Computed values

r2SCAN+rVV10 gives SnMoSe4 in C2/m a DOS near EF (about ±0.2 eV) of 0.547 states/eV per atom.

PBEsol gives BaSrAu4Sn4 in P4mm (remark: doubtful: the k-mesh, or the interpolation on it, may be too coarse) a DOS near EF (about ±0.2 eV) of 0.459 states/eV per atom.

HSE06 gives NiPt2AgAl4 in Pmmm a DOS near EF (about ±0.2 eV) of 0.247 states/eV per atom.

SG4 gives Ag2Cu2Al in Imm2 (-3% uniaxial strain along [100], other dimensions held) a DOS near EF (about ±0.2 eV) of 0.273 states/eV per atom.

PBEsol gives Co7Al in Fm-3m a DOS near EF (about ±0.2 eV) of 1.334 states/eV per atom, a degree of spin polarisation around EF of -63.09 % and a largest atomic spin magnetic moment of 1.498 μ_B.

AM05 predicts that Au4Ge in I4/m (on the lattice of Au4Sn) has a DOS near EF (about ±0.2 eV) of 0.366 states/eV per atom.

rMS-RPBEl gives TaCoAl in P-62m a DOS near EF (about ±0.2 eV) of 0.496 states/eV per atom.

r²SCAN gives BaPbCoGe2 in I4mm (on the lattice of BaPbRhGe2) a DOS near EF (about ±0.2 eV) of 0.582 states/eV per atom.

r²SCAN gives La2Co4MgZn in Amm2 (on the lattice of Sc2Co4MgZn) a DOS near EF (about ±0.2 eV) of 0.434 states/eV per atom.

LDA predicts that AlB2-type MnB2 in P6/mmm (remark: not the ground state) has a DOS near EF (about ±0.2 eV) of 0.323 states/eV per atom, an avg. Fermi velocity vF of 4.980 10⁵ m/s, a degree of spin polarisation around EF of -3.99 % and a largest atomic spin magnetic moment of 1.585 μ_B. When MnB2 (P6/mmm) is measured, the ordered moment is 2.6 μB (for Mn, 77 K).

MS-B86bl gives Co4GeSi in P4/mmm (on the lattice of Pt4GeSi) a DOS near EF (about ±0.2 eV) of 0.539 states/eV per atom, a degree of spin polarisation around EF of 18.74 % and a largest atomic spin magnetic moment of 1.359 μ_B.

MS2 predicts that Sc5RhZn4 in P4/mmm has a DOS near EF (about ±0.2 eV) of 0.758 states/eV per atom.

r²SCAN predicts that W2Mo2CrC5 in Amm2 (-4.5% biaxial strain in the (001) plane, other dimensions held) has a DOS near EF (about ±0.2 eV) of 0.177 states/eV per atom and an average in-plane stress (σxx + σyy)/2 (tensile > 0) of -53.95 GPa.

HSE06 gives RuCu4Au4 in I4/mmm (on the lattice of RuCu4Ni4) a DOS near EF (about ±0.2 eV) of 0.373 states/eV per atom.

HISS gives PdSi in F-43m a DOS near EF (about ±0.2 eV) of 0.353 states/eV per atom, an avg. Fermi velocity vF of 12.28 10⁵ m/s and a structural energy difference relative to the Pnma form of 663.3 meV per atom.

vdW-DF3-opt1 gives BiHfZr2N4 in P2/m a DOS near EF (about ±0.2 eV) of 0.351 states/eV per atom.